compound; space group; case; functional; result
WIr5Al4; P4/mmm; -; r2SCAN+D3(BJ)-ATM; D(E) averaged from about 0.2 eV below to about 0.2 eV above E_F 0.205 states/eV per atom
rhombohedral Ba3 Cu2 Pt7; R-3m; Pt_Cu⁰, 36 atoms per supercell, pure elements as reference; DFT (r2SCAN); energy of formation 0.04 eV